Calculated properties

copper(II) metaarsenite (CuAs2O4) (P4_2/mbc) by PBEsol → spin moment of Cu 0.61 μB